When the aqueous-phase reaction between H2O2 and Zr(OH)3(NHZrF3) forming ZrF3(OOH) and Zr(OH)3(NH2) (1 mol dm⁻³ in pure water, undissociated forms, no explicit solvent) is calculated with r2SCAN-D4/SMD//B3LYP-D4 (remark: checked against only a few measurements), the G(products) − G(reactants) at 25 °C is -74.8 kJ mol⁻¹.
When the reaction [C2H3O2]* + Hf(NEtMe)4 → NEtMe* + [C2H3O2]Hf(NEtMe)3 (Hf(NEtMe)4 = tetrakis(ethylmethylamido)hafnium) at a full inhibitor layer of acetic acid (bound by AcOH + OH* → C2H3O2* + H2O; 3.4 per nm²), less one molecule per cell, on a-SiO2 (4.1 OH/nm²) (in-plane cell area 1.45 nm², pressure of the gas 10 Pa) is calculated with transition-state theory on ωB97M-V//r2SCAN+rVV10 (remark: not checked against measurements; from a constrained structure, not a true saddle; one patch of a glass that a learned potential made; the slab has a lower form; with estimated vibrations), the log10 of the net rate per site in s⁻¹ at 150 °C, ignoring competing reactions is -2.3, the log10 of the net rate per site in s⁻¹ at 250 °C, ignoring competing reactions is -3.4 and the log10 of the net rate per site in s⁻¹ at 350 °C, ignoring competing reactions is -4.1.
We ran r²SCAN on O_i in a-InGaZnO4 (charge -1, with O bonded to Ga at 1.93 Å, Zn at 1.99 Å, Ga at 2.03 Å) (remark: a learned potential made the glass) and found that its net atomic charge of that O from Bader analysis is -1.00 e.
When bis(cyclopentadienyl)ruthenium adsorbed on chlorinated monoclinic HfO2(-111), with 2.3 terminal Cl and 6.9 bridging Cl per nm² (1.31 nm² cell) is calculated with HSE06-D3(BJ)//r2SCAN+rVV10 (remark: not checked against measurements; includes the strain of a crowded layer), the E_ads of the molecule (negative = bound) is -0.61 eV.
When Ni on Si's site in diamond cubic Si [Fd-3m] (charge -1, spin 1/2, about Cs symmetry, nucleus: Si with 4 Si at 2.36 Å, 5.98 Å from the atom with the most spin, mean of 2 alike) is calculated with PBEsol on HSE06 geometries (remark: not the lowest state that a search found; the ground state is unsure), the spin density integrated over the atom's Voronoi cell is 0.028 electrons.
We ran r2SCAN-D4//ωB97X-D3(BJ) on the gas-phase ion-pair formation e⁻ + EtNH2 → C2H5⁺ + NH2⁻ + e⁻ (parent molecule: ethylamine) (remark: not checked against measurements) and found that its thermodynamic threshold energy at 0 K is 10.99 eV.
We ran r²SCAN on Mo [Im-3m] (in biaxial tension in (110), equal strains in the plane, free along its normal) and found that its in-plane normal stress along [001] at maximum stress (tension positive) is 23.9 GPa, its in-plane normal stress perpendicular to [001] at maximum stress (tension positive) is 22.5 GPa, its shortest Mo–Mo bond length at peak stress among bonds present in the unstrained crystal is 2.66 Å and its length of the longest original Mo–Mo bond at the stress maximum is 3.45 Å.
We ran DD-r2SCAN on Ti at an interstitial site (Ti_i) in beta-trisilicon tetranitride (total magnetic moment 1 μB for q = -1 and 0 μB for q = -2) (remark: one charge is never the lowest (negative U); a lower electronic state was found; such barriers missed their lab check, and real ones can be far lower) and found that its classical barrier for electron capture at charge state -1 (configuration-coordinate diagram) is 0.06 eV and its Marcus barrier for electron capture in charge state -1 is 0.03 eV.
We ran RPBE//rev-vdW-DF2 on the surface reaction CH(ads) + O(ads) → OH(ads) + C(ads) on Ru(10-11) and found that its activation energy relative to the separately adsorbed reactants is 1.91 eV.